| compound | space group | system | functional | remark | result |
|---|---|---|---|---|---|
| IrTi3Si4 | Pm, #6 | -0.5% biaxial strain parallel to (001) | PBEsol | - | near-Fermi-level density of states (DOS, window half-width ≈ 0.2 eV) 0.564 states/eV per atom; E(ε) − E(0) 0.611 meV/atom; direction-averaged in-plane stress σ_ip (positive for tension) -1.242 GPa |
| ZnCdEuP2 | P3m1, #156 | +3% biaxial strain parallel to (11-20) | PBEsol | doubtful | near-Fermi-level density of states (DOS, window half-width ≈ 0.2 eV) 0.340 states/eV per atom; DOS spin polarization near E_F 84.89 % |
| Na6SiO | P-6m2 | - | PBE | - | near-Fermi-level density of states (DOS, window half-width ≈ 0.2 eV) 0.329 states/eV per atom |
| SnCoCuAg | F-43m, #216 | - | r2SCAN | - | near-Fermi-level density of states (DOS, window half-width ≈ 0.2 eV) 0.289 states/eV per atom; ⟨v_F⟩ 7.935 10⁵ m/s; DOS spin polarization near E_F -13.40 %; largest on-site spin moment 1.645 μB |